Computed values

h-BN [P63/mmc], Be on B's site next to a vacancy of N
functional: HSE06
net spin moment (charge +2): 0 μB
net spin moment (charge 0): 0 μB
net spin moment (charge -1): 1 μB
net spin moment (charge -2): 0 μB